Calculated properties

According to DFT-LDA, monoclinic Al5GaP2As3Sb (No. 8) (remark: doubtful: it includes the strain energy of another functional's geometry) has a Ga6P2As3Sb–Al6P2As3Sb mixing energy (Cm endmembers as reference) of 9.594 meV per atom.